Calculated properties

Pt in place of one Al atom 5.3 Å below the Al-terminated Al3Ta(110) surface by r²SCAN+rVV10 on rescaled rev-vdW-DF2 geometries (remark: the same calculation in rev-vdW-DF2 missed its lab check on pure metals) => E_sub (Pt replacing Al, solid Pt and Al as references) -0.69 eV
Ni/Si-terminated NiSi(111) slab with F substituted for one of its top-layer Si atoms, F relaxes to an off-site position, axes chosen so that b < a < c by RPBE on rescaled rev-vdW-DF2 geometries (remark: the same calculation in rev-vdW-DF2 missed its lab check on pure metals; metastable, as the impurity lies lower away from the site) => energy to replace one silicon atom with fluorine, referred to gaseous HF less half a molecule of H2 and to solid silicon 0.16 eV, segregation energy relative to the equivalent site 4.9 Å below the surface (negative if this site is favored) -2.77 eV
single Cu-for-W substitution in the uppermost atomic plane of W(110) by RPBE on rescaled rev-vdW-DF2 geometries (remark: the same calculation in rev-vdW-DF2 missed its lab check on pure metals) => E_sub (Cu replacing W, solid Cu and W as references) 0.37 eV, segregation energy relative to the equivalent site 4.4 Å below the surface (negative if this site is favored) -1.08 eV
single indium solute atom on a substitutional site 2.2 Å below the (111) surface of rhodium by rev-vdW-DF2 (remark: this method missed its lab check on pure metals) => substitutional impurity formation energy (μ_In set by gaseous InH3 minus 3/2 H2, μ_Rh by bulk solid Rh) -2.36 eV, segregation energy relative to the equivalent site 4.3 Å below the surface (negative if this site is favored) -0.22 eV
single W-for-Si substitution 0.6 Å under the mixed Co–Si termination of CoSi(100) by RPBE on rescaled rev-vdW-DF2 geometries (remark: the same calculation in rev-vdW-DF2 missed its lab check on pure metals; the clean slab may be magnetic) => E_sub (W replacing Si, solid W and Si as references) 1.74 eV
substitutional C at the Al site 4.2 Å below the Al/Ru-terminated RuAl(110) surface, C displaced from the lattice site after relaxation by BEEF-vdW on rescaled rev-vdW-DF2 geometries (remark: the same calculation in rev-vdW-DF2 missed its lab check on pure metals) => E_sub (C from CH4(g) − 2 H2(g), Al to Al(s)) 4.95 eV
single S-for-Cu substitution in the uppermost atomic plane of Cu(111) by BEEF-vdW on rescaled rev-vdW-DF2 geometries (remark: the same calculation in rev-vdW-DF2 missed its lab check on pure metals) => substitution energy of S for Cu (S referenced to gas-phase H2S minus H2, Cu to solid Cu) -0.46 eV, segregation energy relative to the equivalent site 4.1 Å below the surface (negative if this site is favored) -1.21 eV
single oxygen solute atom on a substitutional site 1.8 Å below the (100) surface of iridium, O displaced from the lattice site after relaxation by r²SCAN+rVV10 on rescaled rev-vdW-DF2 geometries (remark: the same calculation in rev-vdW-DF2 missed its lab check on pure metals; the real surface reconstructs, unlike this one; metastable, as the impurity lies over 1 eV lower away from the site) => substitution energy of O for Ir (O referenced to gas-phase H2O minus H2, Ir to solid Ir) 4.19 eV, segregation energy relative to the equivalent site 3.8 Å below the surface (negative if this site is favored) -0.22 eV
substitutional F at the Al site 4.1 Å below the Al/Co-terminated CoAl(110) surface, F displaced from the lattice site after relaxation by r²SCAN+rVV10 on rescaled rev-vdW-DF2 geometries (remark: the same calculation in rev-vdW-DF2 missed its lab check on pure metals; the slab may have a lower magnetic state) => energy to replace one aluminum atom with fluorine, referred to gaseous HF less half a molecule of H2 and to solid aluminum 5.73 eV
Zn in place of one Rh atom 3.3 Å below the Si-terminated MnP-type RhSi(011) surface, axes b < a < c by BEEF-vdW on rescaled rev-vdW-DF2 geometries (remark: the same calculation in rev-vdW-DF2 missed its lab check on pure metals) => E_sub (Zn replacing Rh, solid Zn and Rh as references) 1.92 eV
substitutional Zn at the Al site 4.2 Å below the Al/Ni-terminated NiAl(110) surface by rev-vdW-DF2 (remark: this method missed its lab check on pure metals) => E_sub (Zn replacing Al, solid Zn and Al as references) 0.77 eV
CoSi2(111) slab with one Ga atom substituted at the Co site 3.8 Å below its Si-terminated surface by BEEF-vdW on rescaled rev-vdW-DF2 geometries (remark: the same calculation in rev-vdW-DF2 missed its lab check on pure metals; the thin clean slab is slightly more stable with its upper planes slid) => substitution energy of Ga for Co (Ga referenced to gas-phase GaH3 minus 3/2 H2, Co to ferromagnetic bulk Co) 0.99 eV